Simulation summary

| Formula | Symmetry | Case | Theory | Remark | Result | lab value |
|---|---|---|---|---|---|---|
| Co$_{3}$NbSi$_{4}$ | R3 | - | LAK | - | density of states within about 0.2 eV of the Fermi energy 0.807 states/eV per atom | - |
| ZrTa$_{2}$Sr$_{3}$O$_{9}$ | P$\bar{3}$m1 | - | MACE-MPA-0 (machine-learned potential) | - | ΔH$_{f}$ -3.13 eV/atom | - |
| AlLa$_{2}$Si | Amm2 | - | r²SCAN | - | cell parameter a 6.954 Å; b lattice parameter 4.650 Å; cell parameter along the c axis 13.59 Å; D$_{calc}$ 5.033 g/cm3; mean NN distance 2.891 Å; minimum first-shell coordination distance d$_{min}$ of Al 2.629 Å | - |
| SnGeSi4N8 | Pm | -0.5% uniaxial strain along [100] | HSE06@PBE | - | calculated direct gap E$_{g}$,dir 4.377 eV | - |
| indium bismuthide (InBi) | P4/nmm | -2.4% biaxial strain parallel to (100) | r²SCAN | - | cell parameter along the c axis 5.184 Å; D$_{calc}$ 8.745 g/cm3; mean NN distance 3.068 Å; minimum first-shell coordination distance d$_{min}$ of Bi 3.068 Å; first-shell Bi bond distance (max.) 3.095 Å; strain along the (100) plane normal 2.363 % | unstrained InBi (PH4I type (B10), P4/nmm): a = 5, c = 4.77 Å |
| KNa4Br5 | Immm | - | PET-OMat-S (machine-learned potential) | - | VRH shear modulus G 9.93 GPa; E$_{Hill}$ 24.97 GPa; ν$_{VRH}$ 0.258; polycrystalline P-wave velocity 3.199 km/s; transverse wave speed c$_{T}$ in a polycrystalline solid 1.828 km/s; Debye characteristic temperature from elastic data 195.4 K | - |
| AlBN2 | P-4m2 | -1.5% biaxial strain in the (110) plane | PBEsol | - | strain along the (110) plane normal 1.278 % | - |
| ZrHf$_{2}$SiS$_{8}$ | P$\bar{4}$2m | - | GAM | - | strong-absorption edge at α = 10 × 10⁴ cm⁻¹ 2.064 eV; 589 nm reflectivity 36.36 %; real refractive index (589 nm) 3.952; absorption index k at 589 nm 0.563; real refractive index (193 nm) 1.714; absorption index k at 193 nm 2.018 | - |
| RuMoSi | Pnma | - | r²SCAN | - | D$_{calc}$ 8.943 g/cm3; mean NN distance 2.443 Å; cell parameter a 6.239 Å; b lattice parameter 3.762 Å; cell parameter along the c axis 7.124 Å; average nearest-neighbor distance at the 4-coordinate Ru site 2.372 Å | - |
| Pd$_{4}$Zr$_{2}$HfAs$_{4}$ | Pm | - | PBEsol | - | volume per atom 17.7 Å^3/atom | - |
| AgNi$_{4}$Ca$_{2}$Sb$_{3}$ | P$\bar{4}$m2 | - | r²SCAN | - | volume per atom 19.1 Å^3/atom | - |
| MoLuN$_{3}$ | Ama2 | - | PET-OMAD-S (machine-learned potential) | - | ΔH$_{f}$ -0.80 eV/atom | - |
| Cu$_{4}$Ni$_{3}$Ru | P$\bar{4}$m2 | - | LDA | doubtful | ΔH$_{f}$ 0.15 eV/atom | - |
| SrNiCoSn2 | P4/nmm | -1% biaxial strain in the (001) plane | PBEsol | - | volume per atom 20.0 Å^3/atom | - |
| Ag$_{2}$SrSiS$_{3}$Se | P1 | - | TPSS | - | calculated direct gap E$_{g}$,dir 1.167 eV | - |
| Zr$_{3}$Sr$_{4}$O$_{10}$ | I4/mmm | [110] axis strained uniaxially by +2% | rigid-ion Morse (force field) | - | volume per atom 15.1 Å^3/atom | - |
| Ta$_{2}$Zr$_{2}$Ge$_{3}$ | C2/m | - | SCAN | doubtful: it includes the strain energy of another functional's geometry | ΔH$_{f}$ -0.46 eV/atom | - |
| In$_{3}$As$_{2}$Sb | P31m | - | HSE06 | - | calculated bandgap energy 0.00 eV | - |
| Sn$_{7}$STe$_{6}$ | C2/m | in the unit cell of Pb$_{7}$STe$_{6}$ | HSE06 | - | calculated bandgap energy 0.41 eV | - |
| SnMgCSe | Pmm2 | - | PBEsol | - | ΔE relative to the I212121 configuration -3.986 meV per atom | - |
| W$_{2}$Mo$_{2}$S$_{7}$Te | P3m1 | - | HSE06+D3 | - | conduction-band effective mass 0.39 m_0 | - |
| NbTe$_{3}$ | P2$_{1}$/m | - | rev-vdW-DF2 | - | density of states within about 0.4 eV of the Fermi energy 0.559 states/eV per atom | - |
| Eu2SnSeTe2 | Immm | - | HSE06 | - | calculated bandgap energy 0.91 eV | - |
| CuKSe | P4/nmm | - | HSE06 | - | conduction-band effective mass 0.19 m_0 | - |